Compound  Symmetry  Case  Method  Remark  Result
V<sub>2</sub>W<sub>7</sub>  P-3m1  point defect Mo<sub>W</sub> (next to 1 V and 7 W), on 1 of 28 sublattice sites  SCAN  -  density of states within about 0.4 eV of the Fermi energy 0.421 states/eV per atom
PuCl<sub>3</sub>  P6<sub>3</sub>/m  -  LDA+U  doubtful  density of states within about 0.4 eV of the Fermi energy 0.652 states/eV per atom; spin polarization around the Fermi energy 100 %
Zr<sub>2</sub>VCu<sub>3</sub>  R-3m  -  MVS  -  density of states within about 0.4 eV of the Fermi energy 1.013 states/eV per atom; spin polarization around the Fermi energy -3.88 %; maximum atom-resolved spin moment 1.843 μB
TiAg<sub>2</sub>Cu<sub>3</sub>Al<sub>4</sub>  Cm  point defect Cd<sub>Ag</sub> (13-fold site), on 1 of 6 sublattice sites  DFT-r2SCAN  -  density of states within about 0.4 eV of the Fermi energy 0.476 states/eV per atom
TiRuIr<sub>2</sub>O<sub>8</sub>  Imm2  -  BLYP  -  density of states within about 0.4 eV of the Fermi energy 0.524 states/eV per atom; energy of mixing ΔE<sub>mix</sub> (reference states: RuIrO<sub>4</sub> and TiIrO<sub>4</sub>, both in space group I41md) 15.51 meV per atom
Zr<sub>6</sub>PdIn  Pm-3  point defect Pb<sub>In</sub>, on 1 of 4 sublattice sites  HSE12s  -  density of states within about 0.4 eV of the Fermi energy 0.837 states/eV per atom
FeCoNi<sub>4</sub>S<sub>8</sub>  I-4m2  neutral point defect Co<sub>i</sub>, 28-atom supercell  r2SCAN+rVV10  -  density of states within about 0.4 eV of the Fermi energy 0.495 states/eV per atom
Sn2Mo2S7Te  Cm  W substituting for Mo, 1 in 6  r2SCAN+D3(BJ)  -  density of states within about 0.4 eV of the Fermi energy 0.368 states/eV per atom
Ru2PtCuAl2  Cmmm  neutral Al-on-Cu antisite, 24-atom cell  HISS  -  density of states within about 0.4 eV of the Fermi energy 0.361 states/eV per atom
TaWSi  P-62m  -  r2SCAN-L  -  density of states within about 0.4 eV of the Fermi energy 0.368 states/eV per atom
Y2RuIr3Si4  P-4m2  Ge substituting for Si (site 2 of 3), 1 in 16  DFT-r2SCAN  -  density of states within about 0.4 eV of the Fermi energy 0.462 states/eV per atom
Ca<sub>2</sub>RhPdSn<sub>4</sub>  Amm2  point defect Ag<sub>Rh</sub>, on 1 of 4 sublattice sites  DFT-HSE06  -  density of states within about 0.4 eV of the Fermi energy 0.308 states/eV per atom